Computed values

Al4As3P (space group Pm-3m)
functional: DFT (LDA)
energy of mixing ΔE_mix (reference states: AlAs and AlP, both in space group Fm-3m): 13.83 meV atom⁻¹
ω_max(Γ) of the simulation cell: 259.7 1/cm